{"formula": "InZnHfSc", "sg": "P4mm", "xc": "DFT-r2SCAN", "absolute local spin moment on Sc including SOC [Bohr magnetons]": 0.22, "total spin moment (SOC included) [μB per formula unit]": 0.24}
{"formula": "PtMn4Ta", "sg": "F-43m", "xc": "DFT-r2SCAN", "absolute local spin moment on Mn including SOC [Bohr magnetons]": 2.79, "absolute local spin moment on Pt including SOC [Bohr magnetons]": 0.15}